Simulation summary

| Compound | Symmetry | Case | Theory | Density of states within about 0.2 eV of the Fermi level [states/eV per atom] | Mean Fermi velocity [10⁵ m/s] | Energy relative to the unstrained cell [meV/atom] | Mean in-plane stress, positive in tension [GPa] |
|---|---|---|---|---|---|---|---|
| ScNbC2 | R-3m | -3% biaxial strain in the (11-20) plane | PBEsol | 0.156 | 5.304 | 35.96 | -17.39 |